Simulation summary

With WC, we obtain for neutral V_In in Sr2AuIn6 in P-3 (27-site supercell, all Δμ = 0 relative to the elemental phases) (remark: doubtful: it includes the strain energy of another functional's geometry) a defect formation energy of 1.02 eV. With DFT-PBEsol, we obtain for a neutral Pt vacancy in RhCo2Pt in P4/mmm (32-atom cell, from the pure elements) a defect formation energy of 2.56 eV. Calculations on neutral Ca_i in Ca6VO8 in I4/mmm (30-site supercell, all Δμ = 0 relative to the elemental phases) with DFT-PBEsol yield a defect formation energy of -1.74 eV. With DFT-r2SCAN, we obtain for neutral V_Nb (site 2 of 2) in Nb6O in C2/m (28-atom host supercell, Nb-rich regime) a defect formation energy of 3.20 eV. Calculations on neutral N_P in In4N2PAs in P3m1 (32-site supercell, all Δμ = 0 relative to the elemental phases) with OFR2 (remark: doubtful: it includes the strain energy of another functional's geometry) yield a defect formation energy of 0.30 eV. Calculations on neutral V_Zr (next to 3 Ni, 6 Si and 5 Zr) in Zr4NiSi4 in C2/m (27-site supercell, all Δμ = 0 relative to the elemental phases) with r2SCAN+SOC (remark: doubtful: it includes the strain energy of another functional's geometry) yield a defect formation energy of 4.04 eV. Calculations on neutral Cu_W (next to 4 Ag and 8 Al) in W2Ag2CuAl3 in P4mm (32-site supercell, all Δμ = 0 relative to the elemental phases) with DFT (LDA) (remark: doubtful: it includes the strain energy of another functional's geometry) yield a defect formation energy of -0.81 eV. With GAM, we obtain for neutral V_As (7-fold site) in SrCaZn2As3 in P-1 (28-site supercell, all Δμ = 0 relative to the elemental phases) (remark: doubtful: it includes the strain energy of another functional's geometry) a defect formation energy of 1.96 eV. Calculations on neutral V_Se (site 2 of 4) in a sheet of ordered In0.25Ga0.75Se (32-site supercell, all Δμ = 0 relative to the elemental phases) with r2SCAN+rVV10 (remark: doubtful: it includes the strain energy of another functional's geometry) yield a defect formation energy of 3.29 eV. With rMS-RPBEl, we obtain for neutral V_Ca in ordered CaZnSi0.5Ge0.5 in P-6m2 (24-site supercell, all Δμ = 0 relative to the elemental phases) (remark: doubtful: it includes the strain energy of another functional's geometry) a defect formation energy of 3.21 eV. Calculations on neutral V_Pd in Rh2PdSb in I4/mmm (32-site supercell, all Δμ = 0 relative to the elemental phases) with DFT-HSE06 (remark: doubtful: it includes the strain energy of another functional's geometry) yield a defect formation energy of 0.45 eV. Calculations on neutral Pt_Hf in Hf2PtSi2 in P4/mbm (40-site supercell, all Δμ = 0 relative to the elemental phases) with PET-OMAD-S (machine-learned potential) yield a defect formation energy of 1.65 eV. Calculations on a neutral Ge interstitial in Ge5Si3C6 in P1 (28-atom cell, from the pure elements) with DFT-r2SCAN yield a defect formation energy of 4.80 eV. With PET-OMat-S (machine-learned potential), we obtain for neutral H_i in TiGeO4 in Cmmm (24-site supercell, all Δμ = 0 relative to the elemental phases) a defect formation energy of 0.18 eV. Calculations on neutral Kr_i in ordered TiTaGe0.5Si0.5 in P4mm (24-site supercell, all Δμ = 0 relative to the elemental phases) with DFT-PBEsol yield a defect formation energy of 11.77 eV. With DFT-HSE06, we obtain for neutral N_i in LaAl2Si2 in P-3m1 (45-site supercell, all Δμ = 0 relative to the elemental phases) (remark: doubtful: it includes the strain energy of another functional's geometry) a defect formation energy of -0.58 eV. Calculations on neutral V_Ge (10-fold site) in BaPd6Ge4 in P-6m2 (33-site supercell, all Δμ = 0 relative to the elemental phases) with optB88-vdW (remark: doubtful: it includes the strain energy of another functional's geometry) yield a defect formation energy of 0.89 eV. Calculations on a neutral In vacancy (site 2 of 2) in Sc3In3Ga2N8 in P2/m (32-atom cell, from the pure elements) with DFT (LDA) (remark: doubtful: it includes the strain energy of another functional's geometry) yield a defect formation energy of 3.90 eV. With DFT-r2SCAN, we obtain for neutral Ge_i in filled skutterudite LaPt4Ge12 (34-site supercell, all Δμ = 0 relative to the elemental phases) a defect formation energy of 1.29 eV. Calculations on neutral V_Al (site 4 of 4) in In2Al4AsSb5 in P1 (24-site supercell, all Δμ = 0 relative to the elemental phases) with SCAN (remark: doubtful: it includes the strain energy of another functional's geometry) yield a defect formation energy of 2.54 eV. With PET-OMat-S+D3(BJ) (machine-learned potential), we obtain for a neutral Ge-on-Sn antisite (site 2 of 2) in Sn2GeS3Se3 in P3m1 (36-atom cell, from the pure elements) a defect formation energy of 0.72 eV. With r2SCAN-L, we obtain for neutral V_N (next to 1 B) in Al3BN2P2 in P3m1 (32-site supercell, all Δμ = 0 relative to the elemental phases) (remark: doubtful: it includes the strain energy of another functional's geometry) a defect formation energy of 4.94 eV. With SG4, we obtain for neutral V_Si (site 4 of 10) in ordered Ge0.5Si6.5C in Cm (32-site supercell, all Δμ = 0 relative to the elemental phases) (remark: doubtful: it includes the strain energy of another functional's geometry) a defect formation energy of 1.33 eV. With DFT-HSE06, we obtain for neutral V_P in Y2Rh5P2 in P4/mmm (36-site supercell, all Δμ = 0 relative to the elemental phases) (remark: doubtful: it includes the strain energy of another functional's geometry) a defect formation energy of 4.49 eV.